Simulation summary

- ScOs (B2) at Os richness 0.3: VASP (PBEsol) mean work function 2.96 eV, mean surface stress -0.223 N/m
- YZn (B2) at Zn richness 0.6: DFT (PBE) mean work function 3.33 eV, mean surface stress 0.735 N/m
- AuPd (B2) evaluated at 0 on the Pd-richness scale: VASP (PBEsol) mean work function 5.28 eV, spread of the work function 3 meV, mean surface stress 0.726 N/m
- Cu3Au (L12) at Au richness 1: our DFT code (PBE, five facets) mean work function 4.95 eV, spread of the work function 77 meV, mean surface stress -1.82 N/m